Computed values

| crystal | system | method | remark | bond length d(O-H) [Å] | shortest O-La bond distance [Å] | longest O–La bond length [Å] | hydrogen-bond distance from the donated H to the O acceptor [Å] |
|---|---|---|---|---|---|---|---|
| hydroxylated h-La2O3(0001) with 10.0 OH nm⁻² | surface O atom (bonded to H and 2 La; donating an H bond to O; 0.1 Å above the adsorbate-free surface's top heavy atom) beside the adsorbed product of the step O-Zr(NEtMe)3* + H2O → O-Zr(NEtMe)2(OH)* + HNEtMe (earlier: Zr(NEtMe)4 binds at O-H and loses NEtMe as HNEtMe), coverage 0.83 per nm² | r2SCAN+rVV10 | one of several forms of this termination; the surface is metastable, as it has a lower form; the product may have lower forms | 0.97 | 2.45 | 2.50 | 1.92 |